Calculated properties

r²SCAN+rVV10 predicts that the reaction O-H* + Hf(NEtMe)4 → O-Hf(NEtMe)3* + HNEtMe (first ligand exchange) on α-cristobalite SiO2(101) with single silanols (one OH per surface Si) at 4.9 per nm² (1.63 nm² cell) has a d(H–N) at the TS (bond formed) of 1.48 Å, a d(Hf–O) at the TS (bond formed) of 2.87 Å, a transition-state interatomic distance of the O–H bond broken in the reaction of 1.08 Å, a transition-state interatomic distance of the Hf–N bond broken in the reaction of 2.12 Å and a ν_i(TS), lower bound of 47 cm-1. r²SCAN+rVV10 predicts that the reaction C6H6N* + H* → aniline at a full inhibitor layer of aniline (bound by aniline + OH* → C6H6N* + H2O; 4.3 per nm²) on a-InGaZnO4 with an OH site density of 6.9 sites/nm² (1.16 nm² cell) (remark: one patch of a glass that a learned potential made; the slab has a lower form) has a d_TS(H–N) of the bond formed in the reaction of 1.34 Å, an O–H separation at the saddle point for the bond that breaks of 1.22 Å, a N-Zn interatomic distance at the TS geometry (shorter of two bonds broken in the reaction) of 1.97 Å, a nitrogen–zinc distance in the transition state for the longer of the two such bonds broken in the reaction of 3.07 Å, a lower bound on the imaginary frequency along the reaction coordinate at the transition state of 1022 cm-1 and a zero-point vibrational energy correction to the reaction barrier of -0.13 eV. r²SCAN+rVV10 gives the reaction O-Hf(NMe2)3* + H2O → O-Hf(NMe2)2(OH)* + HNMe2 (co-reactant's ligand exchange; following O-H* + Hf(NMe2)4 → O-Hf(NMe2)3* + HNMe2; the grafted Hf is bonded to two O of the surface) on hydroxylated monoclinic ZrO2(-111) with 4.5×10¹⁴ cm⁻² bridging OH groups (1.33 nm² cell) a d(H–N) at the TS (bond formed) of 1.42 Å, a d(Hf–O) at the TS (bond formed) of 2.33 Å, a transition-state interatomic distance of the O–H bond broken in the reaction of 1.11 Å, a transition-state interatomic distance of the Hf–N bond broken in the reaction of 2.26 Å and a ν_i(TS), lower bound of 387 cm-1. r²SCAN+rVV10 gives the reaction Hacac → acac* + H* (by O-H scission, with the H going to the surface's N; Hacac = acetylacetone (enol)) on bare TiN(100) (1.16 nm² cell) (remark: a structure isn't fully relaxed) a d_TS(H–N) of the bond formed in the reaction of 1.37 Å, an O–H separation at the saddle point for the bond that breaks of 1.14 Å, a lower bound on the imaginary frequency along the reaction coordinate at the transition state of 891 cm-1 and a ΔE_ZPE of the transition state with respect to the isolated reactants of -0.13 eV. r²SCAN+rVV10 gives the reaction Mo(NtBu)2(NMe2)* + H2 → MoH(NtBu)2* + HNMe2 on AlN(0001), with NH2 on three in four of the top Al atoms and NH3 on the rest, carrying the product of N-H* + Mo(NtBu)2(NMe2)2 → N-Mo(NtBu)2(NMe2)* + HNMe2 (1.00 nm² cell) (remark: the polar slab has an unscreened field; the precursor's own reaction is doubtful; the reference surface relaxed to a lower form) a d_TS(H–N) of the bond formed in the reaction of 1.37 Å, a d_TS(Mo–H) of the bond formed in the reaction of 1.97 Å, an interatomic H–H distance at the TS for a bond that breaks of 0.97 Å, a Mo–N separation at the saddle point for the bond that breaks of 2.23 Å, a lower bound on the imaginary frequency along the reaction coordinate at the transition state of 1114 cm-1 and a ΔE_ZPE of the transition state with respect to the isolated reactants of 0.11 eV. r²SCAN+rVV10 predicts that the reaction N-H* + SiMe2(NMe2)2 → N-SiMe2(NMe2)* + HNMe2 (SiMe2(NMe2)2 = bis(dimethylamino)dimethylsilane) on a-Si3N4 with 4.3 NH2/nm² and 4.3 NH/nm² (1.16 nm² cell) (remark: one patch of a glass that a learned potential made; the slab has a lower form) has a d_TS(H–N) of the bond formed in the reaction of 1.07 Å, a d_TS(Si–N) of the bond formed in the reaction of 2.45 Å, a N–H separation at the saddle point for the bond that breaks of 1.69 Å, a Si–N separation at the saddle point for the bond that breaks of 1.91 Å, a lower bound on the imaginary frequency along the reaction coordinate at the transition state of 146 cm-1 and a ΔE_ZPE of the transition state with respect to the isolated reactants of 0.07 eV. r²SCAN+rVV10 predicts that the reaction Si-H* + Hf(NEtMe)4 → Si-Hf(NEtMe)3* + HNEtMe (ligand exchange on a hydrogen-ended surface) on Si0.5Ge0.5(100)-(2×1), with one H on each dimer atom (1.22 nm² cell) (remark: one random arrangement of the alloy) has a d(H–N) at the TS (bond formed) of 1.34 Å, a d(Hf–Si) at the TS (bond formed) of 4.47 Å, a transition-state interatomic distance of the Si–H bond broken in the reaction of 1.81 Å, a transition-state interatomic distance of the Hf–N bond broken in the reaction of 2.18 Å and a ν_i(TS), lower bound of 948 cm-1. r²SCAN+rVV10 gives the reaction O-H* + W(NtBu)2(NMe2)2 → O-W(NtBu)2(NMe2)* + HNMe2 (first ligand exchange) on hydroxylated α-Al2O3(0001), with 15.3 bridging OH per nm² (1.37 nm² cell) a d(H–N) at the TS (bond formed) of 1.28 Å, a d(W–O) at the TS (bond formed) of 2.19 Å, a transition-state interatomic distance of the O–H bond broken in the reaction of 1.20 Å, a transition-state interatomic distance of the W–N bond broken in the reaction of 2.17 Å and a ν_i(TS), lower bound of 593 cm-1. r²SCAN+rVV10 predicts that the reaction Si-H* + SiMe3(NMe2) → Si-SiMe3* + HNMe2 (SiMe3(NMe2) = (dimethylamino)trimethylsilane) on Si(100)-(2×1) with one Si–OH and one Si–H per dimer and all Si–OH sites along the same edge of the row (1.18 nm² cell) has a d_TS(H–N) of the bond formed in the reaction of 1.02 Å, a Si-Si separation at the saddle point (bond formed in the reaction) of 2.57 Å, a Si–H separation at the saddle point for the bond that breaks of 2.69 Å and a lower bound on the imaginary frequency along the reaction coordinate at the transition state of 54 cm-1.